compound	case	theory	remark	Γ-valley energy relative to the conduction band minimum in the undoped host [eV]	change from undoped to doped in the band-edge-referenced energy of the conduction valley at k = 0 [eV]	energy above the CBM of the electron valley 0.81 of the way from the zone center to X, without doping [eV]	change from undoped to doped in the band-edge-referenced energy of the conduction valley 0.81 of the way from the zone centre to X [eV]
crystalline germanium (Fd-3m) with 3.4×10²⁰ cm⁻³ of lead impurities occupying 0.781% of the lattice sites	neutral dopants in a periodic supercell, undoped r2SCAN lattice parameters, without SOC, CBM taken at L	LAK on r2SCAN geometries	not checked against measurements	0.032	0.002	0.300	0.000
crystalline germanium (Fd-3m) with 6.8×10²⁰ cm⁻³ of zinc impurities occupying 1.56% of the lattice sites	neutral dopants in a periodic supercell, undoped r2SCAN lattice parameters, without SOC, CBM taken at L	HSE06 on r2SCAN geometries	not checked against measurements	-0.043	0.027	0.323	-0.009